{"formula": "electron-impact dissociative attachment of CF3CF2CHF2 gas forming CF3CF2CHF and F⁻", "case": "parent molecule: 1,1,1,2,2,3,3-heptafluoropropane", "xc": "r2SCAN-D4//ωB97X-D3(BJ)", "remark": "not checked against measurements", "0 K thermochemical threshold energy [eV]": 1.53}
{"formula": "gas-phase ion-pair formation e⁻ + AlMe(NHtBu) → AlMe⁺ + NHtBu⁻ + e⁻", "xc": "PBE0-D3(BJ)//ωB97X-D3(BJ)", "remark": "not checked against measurements", "0 K thermochemical threshold energy [eV]": 9.79}